| compound | symmetry | functional | inverse range of the screening [Å⁻¹] |
|---|---|---|---|
| LiGe₂N₃ | Cc | a fit to the RPA's screening (on r²SCAN's bands) | 1.39 |
| KBePO4 | Pna21 | a fit to the RPA's screening (on r²SCAN's bands) | 1.43 |
| ThOS | P4/nmm | a fit to the RPA's screening (on r²SCAN's bands) | 1.41 |
| CaCl2 | P-3m1 | a fit to the RPA's screening (on r²SCAN's bands) | 1.29 |
| orthorhombic indium monosulfide | Pnnm | a fit to the RPA's screening (on r²SCAN's bands) | 1.24 |
| InNaSe₂ | R3̄m | a fit to the RPA's screening (on r²SCAN's bands) | 1.19 |
| K₃P₇ | R3m | a fit to the RPA's screening (on r²SCAN's bands) | 1.14 |
| SrSiF6 | F-43m | a fit to the RPA's screening (on r²SCAN's bands) | 1.49 |
| CsTlCl3 | Fm-3m | a fit to the RPA's screening (on r²SCAN's bands) | 1.11 |
| KSbS₂ | C2/c | a fit to the RPA's screening (on r²SCAN's bands) | 1.17 |
| SnBr₂ (stannous bromide) | Pnma | a fit to the RPA's screening (on r²SCAN's bands) | 1.17 |
| Ca₃SbCl₉ | Pm3̄m | a fit to the RPA's screening (on r²SCAN's bands) | 1.26 |
| MgKP | P4/nmm | a fit to the RPA's screening (on r²SCAN's bands) | 1.15 |
| SrCaZn4N4 | P-3m1 | a fit to the RPA's screening (on r²SCAN's bands) | 1.40 |
| RbNaIn2Te4 | I422 | a fit to the RPA's screening (on r²SCAN's bands) | 1.13 |
| InTlCl₂ | P2₁/m | a fit to the RPA's screening (on r²SCAN's bands) | 1.18 |
| cubic K2TeBr6 | Fm-3m | a fit to the RPA's screening (on r²SCAN's bands) | 1.14 |
| Zn₄N₂ICl | Pmn2₁ | a fit to the RPA's screening (on r²SCAN's bands) | 1.29 |
| Ba(NH₂)₂ (barium amide) | C2/m | a fit to the RPA's screening (on r²SCAN's bands) | 1.23 |
| In₂TeCl₆ | Fm3̄m | a fit to the RPA's screening (on r²SCAN's bands) | 1.21 |
| wurtzite aluminum arsenide | - | a fit to the RPA's screening (on r²SCAN's bands) | 1.17 |
| Li3Al2H8(BH4) | Pnma | a fit to the RPA's screening (on r²SCAN's bands) | 1.11 |
| Ca₃PN | Pnma | a fit to the RPA's screening (on r²SCAN's bands) | 1.25 |
| Al₅In₃Be₄S₁₆ | Pm | a fit to the RPA's screening (on r²SCAN's bands) | 1.29 |
| CsAcSiS4 | P212121 | a fit to the RPA's screening (on r²SCAN's bands) | 1.24 |
| GaAlGe2Te2 | R3m | a fit to the RPA's screening (on r²SCAN's bands) | 1.14 |
| BiCsS₂ | R3̄m | a fit to the RPA's screening (on r²SCAN's bands) | 1.19 |
| Tl₄GeS₄ | Cc | a fit to the RPA's screening (on r²SCAN's bands) | 1.18 |
| PbNaI₃ | R3c | a fit to the RPA's screening (on r²SCAN's bands) | 1.08 |
| Hf₂Yb₃O₇ | Cmc2₁ | a fit to the RPA's screening (on r²SCAN's bands) | 1.40 |
| chalcopyrite copper aluminum telluride | - | a fit to the RPA's screening (on r²SCAN's bands) | 1.18 |
| rock-salt strontium telluride | Fm3̄m | a fit to the RPA's screening (on r²SCAN's bands) | 1.15 |